Calculated properties

r2SCAN gives recoil-free γ-ray resonance absorption by tin-119 in Mg2In6Sn (space group No. 12) a Sn isomer shift relative to CaSnO3 or SnO2 of 2.43 mm/s, a quadrupole splitting ΔE_Q of Sn of 0.79 mm/s, a Sn-site V_zz of -9.50 ×10²¹ V/m² and a Sn-site field-gradient asymmetry parameter of 0.22.
r2SCAN gives Rh4Pd (space group No. 71) an absorption cross section per particle volume (C_abs/V) for a small sphere immersed in water, 400 to 700 nm of 6.8 μm²/μm³ and an absorption cross section per particle volume (C_abs/V) for a small sphere immersed in water, 700 to 1350 nm of 1.4 μm²/μm³.